Calculated properties

According to r2SCAN, Hg substituting for Al in YCu2Al3 (P6/mmm) (1 in 18) has an electronic DOS in a window of about ±0.4 eV centered on the Fermi energy of 0.245 states/eV per atom. According to HSE06, RuB$_2$ (Pmmn) (remark: doubtful: it includes the strain energy of another functional's geometry) has a ΔE$_f$ of -0.4 eV/atom. At the PBEsol level, the (11-20) surface of Co (P6/mmm) (9.7 Å film) shows a net spin moment of 1.7 μB per atom. At the r2SCAN level, a (11$\bar{2}$0)-cut slab of KScSe$_2$ (ca. 14 Å thick, in the ordered crystal's own setting) shows a calculated VBM–CBM gap of 1.8 eV. According to r²SCAN+D4, the (100) surface of SrAu$_2$SiSe$_4$ (I222) (thickness t = 13.1 Å) has a surface energy per unit area of 0.5 J/m2. According to r2SCAN, a neutral Cu vacancy in La4Cu4O4SSe3 (P4mm) (32-atom cell) has a mean radial displacement of the defect's first coordination shell (positive outward) of -0.043 Å and a displacement d$_{max}$ of the most displaced host atom of 0.097 Å. According to r²SCAN+D3(BJ), Sn$_2$PtS$_5$Se (Cm) has a mean atomic volume of 22 Å³/atom. According to r2SCAN, the (001) surface of VP4 (C2/c) (5.4 Å film) has a surface energy per unit area of 1.0 J/m2. At the PBEsol level, Ti2N2O (Cmc21) shows a softest optical mode frequency at q = 0 (negative if unstable) of 106.0 1/cm. At the PBEsol level, the (110) surface of TiIrCoAl (P4mm) (thickness t = 6.4 Å) shows an electronic DOS in a window of about ±0.2 eV centered on the Fermi energy of 0.635 states/eV per atom. At the PBEsol+DMFT level, Mn5Al (Cmmm) shows a largest screened d-shell local moment in the paramagnetic phase of 2.649 Bohr magnetons and a largest equal-time local magnetic moment of any d shell of 3.041 Bohr magnetons. According to PET-OMAD-S (machine-learned potential), V$_{\mathrm{Sc}}^{×}$ in ScRu$_2$Ga$_2$ (P4/mbm) (30-atom supercell, referenced to the pure elements) (remark: doubtful: the cell's symmetry or starting geometry may have kept it from a lower structure) has a formation enthalpy of 0.7 eV. According to WC, Ta$_2$Nb$_4$MoW$_5$ (Cm) has an electronic DOS in a window of about ±0.4 eV centered on the Fermi energy of 0.728 states/eV per atom. At the TM level, D019 MoCo$_3$ shows an electronic DOS in a window of about ±0.4 eV centered on the Fermi energy of 0.821 states/eV per atom, a spin polarization near the Fermi level of 2.48 % and a maximum local spin moment of 0.426 Bohr magnetons. At the rev-vdW-DF2 level, CsHgTlCl$_6$ (P312) (remark: doubtful: it includes the strain energy of another functional's geometry) shows a ΔE$_f$ of -1.1 eV/atom. At the HSE06 level, Ti$_2$MnFePt$_2$Al$_2$ (P$\bar{4}$m2) shows an electronic DOS in a window of about ±0.4 eV centered on the Fermi energy of 0.149 states/eV per atom, a spin polarization near the Fermi level of 47.93 % and a maximum local spin moment of 1.957 Bohr magnetons.